Computed values

crystal	symmetry	functional	remark	ΔE_mix vs. P4̄m2 LiGaI₄ and P4̄m2 LiAlI₄ [meV/atom]
ordered LiAl₀.₅Ga₀.₅I₄	I4̄2m, No. 121	PET-OMAD-S (machine-learned potential)	doubtful: it includes the strain energy of another functional's geometry	-3.095